Computed values

1. TiRu5Si4 (P4/mmm), Bi substituting for Si (site 2 of 2), 1 in 16: r2SCAN length of lattice vector a 2.976 Å, c lattice constant 14.79 Å, average distance from the impurity site to the 8 nearest atoms 2.664 Å, change in average atomic volume 2.737 %
2. YScPd4Sn2 (R-3m), (11-20) surface, 6.9 Å film: r²SCAN+SOC work function 3.80 eV
3. Sn2InCu (#123), neutral tin antisite on the copper site (Sn_Cu), pure-element reservoirs, 32-atom supercell: r2SCAN defect formation enthalpy ΔHf 1.03 eV
4. Ca8As5Se (#82), neutral arsenic self-interstitial (As_i), 28 atoms/cell: r²SCAN+SOC average DOS within approximately ±0.4 eV of the Fermi level 0.225 states/eV per atom
5. Mo6SnPb (Pm-3): PBEsol mean atomic volume 16.5 Å3/atom
6. SnCa6O8 (#225): RS-DDH calculated widest gap in the density of states around EF 5.753 eV, calculated HOMO-LUMO gap 5.753 eV
7. Ag4LaMg5 (#123), neutral lanthanum vacancy (V_La), 40 atoms/cell: TM average DOS within approximately ±0.4 eV of the Fermi level 0.408 states/eV per atom
8. FeB-type HfSi (Pnma), (001) surface, 10.4 Å film: r2SCAN nearest-neighbor distance averaged over all atoms 2.548 Å, slab thickness d between the centres of the outermost atoms 9.451 Å, minimum distance between any two atoms 2.403 Å
9. Ca2Ag3AuSi2S8 (P2): r2SCAN E_f -0.94 eV/atom
10. CoCu7 (P21/m), (010) surface, 6.2 Å film: PBEsol average DOS within approximately ±0.2 eV of the Fermi level 0.609 states/eV per atom, spin polarization ratio near the Fermi energy -41.84 %
11. ZnPdPtSc (100) surface (#119), 8.2 Å thick film: r2SCAN calculated bandgap 0.00 eV
12. ZnIr2Sc3 (#123), neutral iridium antisite on the zinc site (Ir_Zn), 24 atoms/cell: PBEsol average DOS within approximately ±0.4 eV of the Fermi level 0.460 states/eV per atom